First-principles data

r2SCAN+rVV10 gives HgGa2Po4 (space group I-4) a field gradient Vzz (Hg) of 0.38 ×10²¹ V/m², a field gradient's asymmetry (Hg) of 0.00, a quadrupole coupling size (Hg) of 3.57 MHz and a highest NQR line (Hg) of 1.78 MHz.
r2SCAN+rVV10 gives cubic Bi₄Ge₃O₁₂(100) grown on cubic Rb₂TeCl₆(100) a work of separation of 0.32 J/m².
r2SCAN with spin–orbit coupling predicts that Ca1 Rh1 (space group Cmcm, #63) has a magnetic anisotropy constant of 0.042 MJ/m³ and a magnetic anisotropy energy of 0.021 meV per magnetic atom.
r2SCAN with spin–orbit coupling predicts that As3 Mg2 Sr2 (space group C2/m, #12) (remark: The undoped crystal's own electrons and holes change the coefficient by 10 μV/K or more up to 10¹⁸ per cm³ at 600 K and up to 10¹⁹ at 900 K, and the second set's often at heavier doping and lower temperature too. Those values hang on the gap, and on giving electrons and holes the same relaxation time. r2SCAN usually makes a gap too narrow. HSE06 gives these bands a gap of 1.00 eV) has a undoped Seebeck coefficient with scattering by density of states (300 K) of 151 μV/K.
DFT (r2SCAN) gives CaY3Ir (space group P21/m) a field gradient's asymmetry (Ca) of 0.15, a field gradient Vzz (Ir) of -23.4 ×10²¹ V/m² and a field gradient's asymmetry (Ir) of 0.51.
DFT (r2SCAN) gives MgMnIr2 (space group P4/mmm) a field gradient Vzz (Ir) of 3.93 ×10²¹ V/m², a field gradient's asymmetry (Ir) of 0.55, a quadrupole coupling size (Ir) of 77.4 MHz and a highest NQR line (Ir) of 40.6 MHz.
r2SCAN+rVV10 predicts that Mg4 S1 Se3 (space group R3m, #160) has a rms displacement at 298 K (Mg, c) of 0.123 Å, a rms displacement at 298 K (Mg, perpendicular to c) of 0.122 Å, a rms displacement at 298 K (Se, c) of 0.116 Å, a rms displacement at 298 K (Se, perpendicular to c) of 0.116 Å, a rms displacement at 298 K (S, c) of 0.112 Å and a rms displacement at 298 K (S, perpendicular to c) of 0.110 Å.
HSE06 with spin–orbit coupling predicts that Bi8 Te9 (space group R-3m, #166) has a undoped conductivity over relaxation time (c, 300 K) of 0.81 ×10¹⁸ per Ω m s, a undoped conductivity over relaxation time (c, 600 K) of 0.99 ×10¹⁸ per Ω m s and a undoped conductivity over relaxation time (c, 900 K) of 1.5 ×10¹⁸ per Ω m s.
DFT (r2SCAN) predicts that recoil-free γ-ray resonance absorption by iridium-193 in Ge2 Ir1 Rh1 Zr2 (space group Pmc2₁, #26) has a quadrupole splitting (Ir) of -1.43 mm/s, a field gradient Vzz (Ir) of -8.39 ×10²¹ V/m² and a field gradient's asymmetry (Ir) of 0.81.
DFT (r2SCAN) predicts that recoil-free γ-ray resonance absorption by iridium-193 in B1 Ir1 Li1 (space group Fddd, #70) has a quadrupole splitting (Ir) of 4.33 mm/s, a field gradient Vzz (Ir) of 28.1 ×10²¹ V/m² and a field gradient's asymmetry (Ir) of 0.07.
DFT (r2SCAN) gives Ba2 Cu1 O5 Tl1 (space group P4/mmm, #123) a colour CIELAB (b*) of -4.
r2SCAN with HSE06 band edges predicts that the hafnium self-interstitial (Hfᵢ) in monoclinic HfO₂ (space group P2₁/c, #14) (under the most favorable growth conditions for the defect) (remark: further charges may be stable) has a formation energy with Fermi level in mid gap of 1.24 eV.
r2SCAN with spin–orbit coupling gives Al3 Fe1 Pd2 Ti3 (space group P-62m, #189) an orbital moments (spins along c, Fe) of 0.014 μB and an orbital moments (spins along a, Fe) of 0.019 μB.
DFT (r2SCAN) predicts that Ca2Ni4IrSb3 (space group P-4m2) has a shear modulus of 24.4 GPa, a Young's modulus of 67.9 GPa, a Poisson ratio of 0.39 and a universal anisotropy index of 0.95.
r2SCAN+rVV10 predicts that Ba5 P1 Sb2 (space group Pnma, #62) has a net moment of 0.0 μB per atom.
DFT (r2SCAN) gives recoil-free γ-ray resonance absorption by iridium-193 in Ir1 Nb1 Rh1 Ta1 (space group I-4m2, #119) a quadrupole splitting (Ir) of 0.13 mm/s, a field gradient Vzz (Ir) of 0.86 ×10²¹ V/m² and a field gradient's asymmetry (Ir) of 0.00.